DFT results

## substrate-free ZrO2 film 6 cation layers thick, cut parallel to the (110) plane of the monoclinic P21/c crystal, bare
r2SCAN+rVV10 results
remark: not checked against measurements
mean bond length of O bound to 2 cations (at the surface): 1.99 Å
mean Bader charge of O bound to 2 cations (at the surface): -1.25 e
mean bond length of O bound to 3 cations (at the surface): 2.12 Å
mean Bader charge of O bound to 3 cations (at the surface): -1.32 e

## bare Al(111), O atom (bonded to 2 O, and to Al of the surface) of intact adsorbed O3, coverage 0.91 per nm²
r2SCAN+rVV10 results
remark: at best metastable, as a reacted form is lower
shortest bond length O-O: 1.46 Å
longest bond length O-O: 1.47 Å
bond length O-Al (to the surface): 2.04 Å
height above the adsorbate-free surface's top heavy atom: 1.8 Å

## non-crystalline In–Ga–Zn oxide with [In]:[Ga]:[Zn] = 10:1:1, O atom (bonded to 4 In; 3.48 Å from the defect) at an O vacancy holding one H (charge +1; as H on metal; the missing O was bonded to 2 In and 1 Ga; nearest metals Ga at 2.0 Å, In at 2.4 Å, In at 2.7 Å, In at 3.1 Å and In at 3.3 Å)
HSE06 on r2SCAN geometries results
remark: such values missed their lab check; a learned potential made the glass
quadrupole coupling C_Q of ¹⁷O: 2.76 MHz

## Ta (tantalum) in Im-3m, cubic, freestanding (110) thin film (t = 1.87 nm), 8 atomic layers
PBEsol on rescaled r2SCAN geometries results
remark: this method missed its lab check on elements' work functions
work function: 4.83 eV

## wurtzite zinc oxide
r2SCAN+rVV10//rev-vdW-DF2 results
remark: not checked against measurements; has imaginary modes
harmonic free energy of formation at 200 °C (from solid Zn and O2 gas at 1 bar): -1.420 eV/atom
harmonic free energy of formation at 300 °C (from solid Zn and O2 gas at 1 bar): -1.370 eV/atom
harmonic free energy of formation at 400 °C (from solid Zn and O2 gas at 1 bar): -1.321 eV/atom

## gaseous ScF3, name: scandium trifluoride
ωB97M-V//ωB97X-D3(BJ) results
F 2p share of the orbital emptied by vertical ionization: 100 %
root-mean-square radius of the orbital emptied by vertical ionization: 2.0 Å

## antipolar orthorhombic (Pbca) ZrO2 with Te on 12.5% of the cation sites, stress-free, one quasi-random Zr28Te4O64 cell
HSE06 on r2SCAN+rVV10 geometries results
remark: not checked against measurements
theoretical band gap (counting any defect levels): 3.98 eV

## a-SiO2 with an OH site density of 4.1 sites/nm², reaction O-H* + MoO2Cl2 → O-MoO2Cl* + HCl at a full inhibitor layer of (dimethylamino)trimethylsilane (bound by SiMe3(NMe2) + H* → SiC3H9* + C2H7N; 2.8 per nm²), less one molecule per cell,, 1.45 nm² cell, gas at 10 Pa
transition-state theory on optB88-vdW//r2SCAN+rVV10 results
remark: not checked against measurements; one patch of a glass that a learned potential made; the slab has a lower form; with estimated vibrations
log10 of the net rate per site in s⁻¹, ignoring competing reactions (250 °C): -1.9
log10 of the net rate per site in s⁻¹, ignoring competing reactions (400 °C): -1.5
log10 of the net rate per site in s⁻¹, ignoring competing reactions (550 °C): -1.2

## reaction Ti(CH3CH(CH3)O)4(NH)* → Ti(CH3CH(CH3)OH)(CH3CH(CH3)O)3N* on N/Ti-terminated TiN(100)
optB88-vdW//rev-vdW-DF2 results
remark: the same calculation in rev-vdW-DF2 missed its lab check
activation barrier from the adsorbed reactant: 1.42 eV

## gaseous SbF2Br, name: bromodifluoroantimony
ωB97M-V//ωB97X-D3(BJ) results
Sb 5p share of the extra electron's orbital in the relaxed anion: 80 %
F 2p share of the extra electron's orbital in the relaxed anion: 9 %
Br 4p share of the extra electron's orbital in the relaxed anion: 9 %
root-mean-square radius of the extra electron's orbital in the relaxed anion: 1.9 Å

## non-crystalline In-Zn oxide of metal composition In:Zn = 1:3, O atom (bonded to 1 In and 3 Zn; 2.86 Å from the defect) at an O vacancy holding one H (charge +1; as H on metal; the missing O was bonded to 2 In and 1 Zn; nearest metals Zn at 1.8 Å, In at 2.1 Å, Zn at 2.7 Å, In at 2.7 Å and Zn at 2.9 Å)
r²SCAN results
remark: not checked against measurements; a learned potential made the glass; includes a lasting rearrangement of the glass; without the cell's charged background, about 0.2 eV higher per unit of positive charge; with the core hole its sign may differ
initial-state O 1s binding-energy shift (relative to its element's mean in the defect-free film): 0.10 eV
initial-state O 1s binding-energy shift (relative to the same atom without the defect): -0.19 eV

## otherwise hydrogen-terminated Si(001) 2x1 surface, reaction PH3(g) → PH2* + H* (dissociative adsorption; PH2 goes to the Si atom and H to the Ge atom) at the two atoms of one dimer (bare Si and bare Ge), 2.36 nm² cell
transition-state theory on r2SCAN+rVV10 results
remark: this method missed its lab check on barriers
log10 of the rate constant of crossing the barrier in s⁻¹ (from the adsorbed state, 1000 °C): 10.0

## m-ZrO2 (space group P21/c) with substitutional Y at 6.25% of cation sites and F at 3.12% of anion sites, stress-free, one quasi-random Zr30Y2O62F2 cell
r2SCAN+rVV10 results
density: 5.768 g/cm³
effective polar phonon frequency: 345 cm-1

## Ga(PH3) + Cl channel of gas-phase GaCl(PH3) dissociation
B2GP-PLYP-D3(BJ)//ωB97X-D3(BJ) results
remark: not checked against measurements
bond dissociation energy at 0 K: 4.66 eV

## clean α-Al2O3(0001), S atom (bonded to 2 H, and to Al of the surface; donating an H bond to O) of intact adsorbed H2S, coverage 0.73 per nm²
HSE06 ΔSCF on r2SCAN+rVV10 geometries results
remark: its lab check passed, but had no case like this; at best metastable, as a reacted form is lower
core-level S 2p3/2 binding energy (from the vacuum level of the adsorbate-free surface, calibrated to one measured line): 170.06 eV

## a-InGaZnO4 (cooling rate 3 K/ps), Ga atom (bonded to 5 O; 3.64 Å from the defect) at an O vacancy (charge +2; the missing O was bonded to 2 In, 1 Ga and 1 Zn; nearest metals In at 2.3 Å, Zn at 2.4 Å, In at 2.4 Å, Ga at 2.7 Å and Zn at 3.2 Å)
r²SCAN results
remark: such values missed their lab check; a learned potential made the glass; the sign means little, as η is near 1
quadrupole coupling C_Q of ⁷¹Ga: -11.1 MHz
field-gradient asymmetry η: 0.97

## the gas-phase dissociative ionization e⁻ + Rh(CO)(NH3) → Rh(NH3)⁺ + CO + 2 e⁻
B2GP-PLYP-D3(BJ)//ωB97X-D3(BJ) results
remark: not checked against measurements
thermochemical threshold energy at 0 K: 8.95 eV

## the gas-phase reaction SnF4(PH3) → SnF4 + PH3
a collision-limit estimate on CCSD(T)//PBE0-D3(BJ) results
remark: not checked against measurements
log10 of an upper bound on the high-pressure rate constant in s⁻¹ (200 °C): 11.4
log10 of an upper bound on the high-pressure rate constant in s⁻¹ (300 °C): 12.3
log10 of an upper bound on the high-pressure rate constant in s⁻¹ (400 °C): 12.9

## initially bare Mo(110), after adsorbing 1.2 Cl per nm², 0.84 nm² cell
r2SCAN+rVV10 results
mean Bader charge before the modification (surface Mo bonded to 1 Cl of the added atoms): -0.07 e
mean Bader charge after the modification (surface Mo bonded to 1 Cl of the added atoms): 0.12 e
mean length of the intact back bonds to Mo before the modification (surface Mo bonded to 1 Cl of the added atoms): 2.695 Å
mean length of the intact back bonds to Mo after the modification (surface Mo bonded to 1 Cl of the added atoms): 2.721 Å

## NaTaO3 (perovskite), stress-free, space group Pnma, pseudocubic axes a ≤ b ≤ c
PBEsol on r2SCAN+rVV10 geometries results
remark: not checked against measurements
mean Born effective charge of Na along a: 1.07 e
mean Born effective charge of Na along b: 1.07 e
mean Born effective charge of Na along c: 1.08 e
mean Born effective charge of Ta along a: 8.32 e
mean Born effective charge of Ta along b: 8.32 e
mean Born effective charge of Ta along c: 8.32 e

## •Si≡(Ge,O,Si) dangling bond near the interface of the HfO2/SiO2/Si0.75Ge0.25(001) stack with the Si0.75Ge0.25 strained to Si, 0.6 Å into the Si0.75Ge0.25 from interface 1, the upper (001) face of Si0.75Ge0.25 against SiO2, total charge 0, reaction: Si-H → bare Si + H in a nearby bond
r²SCAN results
remark: one path at one site in one model; the same calculation in HSE06 missed its lab check
forward barrier: 3.12 eV
reverse barrier: 0.83 eV
reaction energy (final less initial state): 2.29 eV

## gas-phase dissociation GeEt2Cl2⁺ → GeEtCl2 + C2H5⁺
ωB97M-V//ωB97X-D3(BJ) results
remark: not checked against measurements
dissociation energy at 0 K: 1.76 eV

## hexagonal lanthanum oxide in P-3m1, trigonal, chlorine interstitial
HSE06 results
remark: the guest may have taken a host atom's site; this charge state isn't settled
distance from the Cl atom to its nearest neighbour, La (charge +3): 2.87 Å
distance from the Cl atom to its nearest neighbour, La (charge +2): 2.88 Å
distance from the Cl atom to its nearest neighbour, La (charge +1): 2.89 Å

## Mg at the coincidence interface of Cu(111) with Al-terminated α-Al2O3(0001), one solute atom per 0.72 nm², matched at 13:4 surface cells, rotated by 13.9°, Al2O3 strained by -4.2% and -4.2%
PBEsol results
remark: the same calculation in r2SCAN missed its lab check; an idealized interface, with no sites tried inside the Al2O3; the cell's two interfaces act on each other across the thin layer; the fracture surfaces are metastable
Rice-Wang change in the work of separation per solute atom (negative if embrittling) (solute on the Cu fracture surface): 1.18 eV